Computed values

Crystal, System, Functional, Remark, Result
the aqueous equilibrium [In(H2O)6]³⁺ + C7H5N2⁻ ⇌ [In(C7H6N2)(OH)(H2O)4]²⁺ + H2O, "ligand, in any protonation state: benzimidazole", ωB97M-V/SMD//B3LYP-D4 with 12 explicit outer waters, this method missed its lab check; the method's mean absolute error on like measurements is 1.8 log units, base-10 logarithm of the binding constant K at 25 °C 14.7; standard Gibbs energy of reaction (Δ_rG°) at 25 °C -83.9 kJ mol⁻¹
reaction Mo(N(CH3)2)(NH3)* → Mo(N(CH3)2)* + NH3* on Mo/N-terminated β-Mo2N(001), -, optB88-vdW//rev-vdW-DF2, the same calculation in rev-vdW-DF2 missed its lab check, transition-state energy relative to the adsorbed reactant 0.69 eV
amorphous InGaZnO4 (cooled at 3 K/ps), "O atom (bonded to 1 In and 2 Ga; 3.60 Å from the defect) at an O vacancy (charge 0; the missing O was bonded to 2 Ga and 1 Zn; nearest metals Ga at 1.4 Å, Zn at 1.4 Å, Ga at 2.1 Å, Zn at 3.5 Å and Zn at 3.6 Å)", r2SCAN meta-GGA, not checked against measurements; a learned potential made the glass; with the core hole its sign may differ, initial-state chemical shift of the O 1s binding energy from its mean in the defect-free film -0.06 eV; defect-induced initial-state shift in the O 1s binding energy of the same atom -0.17 eV
RP Sr₂HfO₄, "(001) film at 0% biaxial strain, space group P42/ncm, the ideal Ruddlesden-Popper cell's axes a ≤ b, single domain at 0 K and fixed strain", r2SCAN+rVV10 with PBEsol's Born charges and ε∞, not checked against measurements, average static dielectric constant 19.5; static relative permittivity along the film normal 14.0; static dielectric constant ε_0 in the a direction 22.3; total (electronic + ionic) dielectric constant along b 22.3; static dielectric constant along c 14.0